DFT results

Calculations on AgGeBr3 in P1 with r2SCAN, static, by perturbation theory yield a powder d_eff in the static limit of 12.86 pm/V and a maximum static SHG coefficient for parallel polarizations of 28.48 pm/V.